{"compound": "the reaction Al(CH3CH(CH2)CH3)2(Cp)* → Al(CH3CH(CH2)CH3)(Cp)* + CH3CH(CH2)CH3* on Al/Ir-terminated IrAl(110)", "method": "harmonic transition-state theory on rev-vdW-DF2", "remark": "this method missed its lab check on barriers", "log10 of the forward rate constant in s⁻¹ (200 °C)": 8.6, "log10 of the forward rate constant in s⁻¹ (300 °C)": 9.4, "log10 of the forward rate constant in s⁻¹ (400 °C)": 10.0, "log10 of the backward rate constant in s⁻¹ (300 °C, per site at unit coverages)": 5.3, "log10 of the reaction probability per collision from the gas (300 °C)": 0.0}
{"compound": "Si(100)(2×1) with 0.5 ML OH and 0.5 ML H paired on each dimer, with OH confined to one side of the row", "system": "N atom (in C8H25N4Zr; bonded to H, 2 C and Zr; donating an H bond to O) of reacted Zr(NMe2)4 (turned into C8H25N4Zr (with H from the slab, on O)), 0.85 nm⁻² coverage", "method": "PBEsol ΔSCF on r2SCAN+rVV10 geometries", "remark": "its lab check passed, but had no case like this; other products may be lower", "core-level N 1s binding energy (from the vacuum level of the adsorbate-free surface, calibrated to one measured line) [eV]": 404.31}